DFT results

β-Si3N4(0001) with 6.0 NH2 and 6.0 NH per nm², C atom (in a molecule with no bond to the surface; bonded to 3 H and C; one of 3 alike) of intact adsorbed dicobalt hexacarbonyl tert-butylacetylene, coverage 0.67 per nm² by HSE06 ΔSCF on r2SCAN+rVV10 geometries (remark: its lab check passed, but had no case like this) → C 1s core ionization energy (relative to the vacuum level of the surface with no adsorbate, calibrated using one experimental peak) 289.52 eV
bare (111)-oriented copper surface, C atom (bonded to 2 H, N and C) of intact adsorbed (3-dimethylaminopropyl)dimethylindium, adsorbate coverage of 1.14 per nm² by RPBE ΔSCF on r2SCAN+rVV10 geometries (remark: its lab check passed, but had no case like this; partly dissociated, with a bond stretched by over 18%; at best metastable, as a reacted form is lower) → C 1s binding energy (referenced to the Fermi level, calibrated to one measured line) 285.33 eV
pristine Cu2O(111), C atom (in CH3Al; bonded to 3 H and Al) of reacted AlMe3 (split into CH3Al (on O), CH3 (on O) and CH3CuO (with CuO from the slab, with no bond to the surface)), adsorbate coverage of 0.81 per nm² by r2SCAN ΔSCF on r2SCAN+rVV10 geometries (remark: its lab check passed, but had no case like this; another termination may be more stable; the surface is metastable, as it has a lower form; includes a rearrangement of the slab; other products may be lower) → C 1s core ionization energy (relative to the vacuum level of the surface with no adsorbate, calibrated using one experimental peak) 288.77 eV
dimerized Si(100) (2×1) with a monolayer of H, one on each dimer atom, C atom (in C4H12N2Sb; bonded to 3 H and N; one of 4 alike) of the adsorbed product of the step Si-H* + Sb(NMe2)3 → Si-Sb(NMe2)2* + HNMe2, adsorbate coverage of 0.85 per nm² by r2SCAN ΔSCF on r2SCAN+rVV10 geometries (remark: its lab check passed, but had no case like this; the product may have lower forms; less sure, as electrons probably drifted into a level that the hole pulls down) → C 1s core ionization energy (relative to the vacuum level of the surface with no adsorbate, calibrated using one experimental peak) 289.98 eV
hydroxylated monoclinic HfO2(-111), with 2.3 terminal OH and 2.3 bridging OH per nm², C atom (bonded to H, 2 C and Ru; one of 5 alike) of intact adsorbed RuCpEt(CO)2, coverage 0.76 per nm² by PBEsol ΔSCF on r2SCAN+rVV10 geometries (remark: its lab check passed, but had no case like this) → C 1s core ionization energy (relative to the vacuum level of the surface with no adsorbate, calibrated using one experimental peak) 290.53 eV
NH/TiN(111) (1 ML, bulk-continuation N sites), C atom (bonded to 3 F and C; C-F 1.34 to 1.37 Å, C-C 1.49 Å) of intact adsorbed hexafluoroacetylacetone (enol), adsorbate coverage of 1.08 per nm² by PBEsol ΔSCF on r2SCAN+rVV10 geometries (remark: its lab check passed, but had no case like this; an idealized termination; a bond of the surface opens) → C 1s binding energy (referenced to the Fermi level, calibrated to one measured line) 292.14 eV
dimerized Ge(100) (2×1) with a monolayer of H, one on each dimer atom, C atom (in CH3; bonded to 3 H, and to Ge of the surface) of reacted InMe3 (split into C2H6In (on Ge) and CH3 (on Ge)), adsorbate coverage of 0.78 per nm² by HSE06 ΔSCF on r2SCAN+rVV10 geometries (remark: its lab check passed, but had no case like this; other products may be lower) → C 1s core ionization energy (relative to the vacuum level of the surface with no adsorbate, calibrated using one experimental peak) 289.10 eV
silanol-terminated SiO2 (α-cristobalite, (101) face) with 4.9 single ≡Si–OH sites per nm², C atom (in C3H9ClSbSiTe; bonded to 3 H and Si; one of 3 alike) of the adsorbed product of the step O-SbCl2* + Te(SiMe3)2 → O-SbCl(Te(SiMe3))* + SiMe3Cl (earlier: SbCl3 binds at O-H and loses Cl as HCl), adsorbate coverage of 0.61 per nm² by HSE06 ΔSCF on r2SCAN+rVV10 geometries (remark: its lab check passed, but had no case like this; the product may have lower forms; less sure, as electrons probably drifted into a level that the hole pulls down) → C 1s core ionization energy (relative to the vacuum level of the surface with no adsorbate, calibrated using one experimental peak) 289.45 eV